reaction Rh(acac)3* → Rh(CH3C(O)CHC(CH2)O)(acac)2* + H* on Rh(111) precovered with 15.9 Si per nm², 1.57 nm² cell, acac: acetylacetonate / RPBE//rev-vdW-DF2 (remark: the reactant is unbound in this method, so this means little) / activation barrier relative to the adsorbed reactant 2.42 eV
CCC(a) → C2(a) + C(a) on the molybdenum (110) surface / optB88-vdW//rev-vdW-DF2 (remark: the same calculation in rev-vdW-DF2 missed its lab check) / activation barrier relative to the adsorbed reactant 0.89 eV
reaction tmm* → CH2C(CH)CH2* + H* on Ru(10-11), tmm: trimethylenemethane / RPBE//rev-vdW-DF2 / activation barrier relative to the adsorbed reactant 0.48 eV
SiF₂I₂* dissociation to SiF₂I* + I* on the NiSi(111) surface exposing both Ni and Si / optB88-vdW//rev-vdW-DF2 (remark: the same calculation in rev-vdW-DF2 missed its lab check) / activation barrier relative to the adsorbed reactant 0.20 eV / Ea,app (from the gas-phase reactant) -0.46 eV
reaction SiFI₃(a) → SiFI₂(a) + I(a) on δ-Ni₂Si(100), Ni termination, b < a < c axis convention / RPBE//rev-vdW-DF2 / activation barrier relative to the adsorbed reactant 0.17 eV / Ea,app (from the gas-phase reactant) -0.30 eV
reaction SiH₃SiHSiH₃* → SiH₃SiH* + SiH₃* on Ru/Si-terminated CsCl-type RuSi(110) / rev-vdW-DF2 (remark: this method missed its lab check; a bond is so stretched that an adsorbate may be little more than its pieces; the surface itself rearranges; only an estimate, as no saddle converged) / activation barrier relative to the adsorbed reactant 0.62 eV
reaction NiCp(NO)* → Ni(NO)* + (Cp)* on Al/Ni-terminated NiAl(110) / optB88-vdW//rev-vdW-DF2 (remark: the same calculation in rev-vdW-DF2 missed its lab check) / activation barrier relative to the adsorbed reactant 1.64 eV / Ea,app (from the gas-phase reactant) -0.59 eV
SiC* -> C* + Si* on Al-terminated RuAl(100) / optB88-vdW//rev-vdW-DF2 (remark: the same calculation in rev-vdW-DF2 missed its lab check) / activation barrier relative to the adsorbed reactant 0.97 eV
the reaction CH2CH* → C2H2* + H* on Si-terminated Mo3Si(110) / r2SCAN+rVV10//rev-vdW-DF2 (remark: the same calculation in rev-vdW-DF2 missed its lab check) / activation barrier relative to the adsorbed reactant 0.77 eV
SiN* + * → N* + Si* on Al-terminated θ-CuAl₂(001), with * a surface site / rev-vdW-DF2 (remark: this method missed its lab check; the saddle has no imaginary mode on a rigid slab) / activation barrier relative to the adsorbed reactant 0.42 eV
dissociation of adsorbed Si₃H₈ into adsorbed SiH₃SiH₂SiH₂ and H on Mo/Si-terminated tetragonal MoSi₂(110) / RPBE//rev-vdW-DF2 (remark: an adsorbate has partly split; it probably has a faster way to split) / activation barrier relative to the adsorbed reactant 0.88 eV
the reaction CH2CCH2* → CH2CCH* + H* on Ir(111) / optB88-vdW//rev-vdW-DF2 (remark: the same calculation in rev-vdW-DF2 missed its lab check) / activation barrier relative to the adsorbed reactant 0.50 eV / Ea,app (from the gas-phase reactant) -2.01 eV
reaction AlH2(Cp)* → AlH(Cp)* + H* on Al-terminated Al3Ta(110) / optB88-vdW//rev-vdW-DF2 (remark: the same calculation in rev-vdW-DF2 missed its lab check; the top lies below the separated reactants or products) / activation barrier relative to the adsorbed reactant 0.74 eV / Ea,app (from the gas-phase reactant) -1.70 eV
CH₂C(CH)NCH(ads) → CHC(CH)NCH(ads) + H(ads) on Si-terminated CoSi₂(111) / rev-vdW-DF2 (remark: this method missed its lab check) / activation barrier relative to the adsorbed reactant 0.92 eV
the reaction AlH2(N(CH3)3)* → AlH2* + N(CH3)3* on W(110) / r2SCAN+rVV10//rev-vdW-DF2 (remark: the same calculation in rev-vdW-DF2 missed its lab check) / activation barrier relative to the adsorbed reactant 1.31 eV
the reaction CHC* → C2* + H* on N/Ti-terminated TiN(100) / r2SCAN+rVV10//rev-vdW-DF2 (remark: the same calculation in rev-vdW-DF2 missed its lab check) / activation barrier relative to the adsorbed reactant 2.08 eV
CH₃* dissociation to CH₂* + H* on Si-terminated RhSi(011), a MnP-type structure indexed with b < a < c / optB88-vdW//rev-vdW-DF2 (remark: the same calculation in rev-vdW-DF2 missed its lab check) / activation barrier relative to the adsorbed reactant 1.34 eV
CCHCHCCHC* → CCHCHC* + CHC* on the Si-terminated C49-TiSi₂(021) surface (a < c < b) / r2SCAN+rVV10//rev-vdW-DF2 (remark: the same calculation in rev-vdW-DF2 missed its lab check) / activation barrier relative to the adsorbed reactant 1.37 eV
reaction Ir(EtCp)* → Ir* + (EtCp)* on Al/Ir-terminated IrAl(110) / r2SCAN+rVV10//rev-vdW-DF2 (remark: the same calculation in rev-vdW-DF2 missed its lab check; the barrier may be too low, as DFT didn't follow the whole path; a much lower path may exist; DFT didn't follow the whole path) / activation barrier relative to the adsorbed reactant 2.34 eV
ligand dissociation on Al/Sc-terminated Al₃Sc(111) (*Al(N(CH₃)₂)(Cp) → *Al(Cp) + *N(CH₃)₂) / r2SCAN+rVV10//rev-vdW-DF2 (remark: the same calculation in rev-vdW-DF2 missed its lab check) / activation barrier relative to the adsorbed reactant 0.85 eV
reaction Al(hfac)(CH3)* → Al(CH3)* + hfac* on Cu(111), hfac: hexafluoroacetylacetonate / optB88-vdW//rev-vdW-DF2 (remark: the same calculation in rev-vdW-DF2 missed its lab check; the top lies below the separated reactants or products) / activation barrier relative to the adsorbed reactant 1.63 eV
bond scission of adsorbed CH₂NH that gives CH₂* and NH* on the Al-terminated (110) surface of Al₃Ti / r2SCAN+rVV10//rev-vdW-DF2 (remark: the same calculation in rev-vdW-DF2 missed its lab check) / activation barrier relative to the adsorbed reactant 0.94 eV / Ea,app (from the gas-phase reactant) -0.73 eV
cyclo[CH(SiI)CHCHCHCH]* → cyclo[CH(Si)CHCHCHCH]* + I* on the Si-terminated (101̄2) surface of TaSi₂ / r2SCAN+rVV10//rev-vdW-DF2 (remark: the same calculation in rev-vdW-DF2 missed its lab check; the barrier may be too low, as DFT didn't follow the whole path) / activation barrier relative to the adsorbed reactant 0.06 eV
splitting of chemisorbed SiH₃Cl into adsorbed SiH₂Cl and a hydrogen adatom on Si-terminated WSi₂(112) with the tetragonal structure / RPBE//rev-vdW-DF2 (remark: the saddle is mainly another motion than the bond's breaking; the reactant is unbound in this method, so this means little) / activation barrier relative to the adsorbed reactant 0.31 eV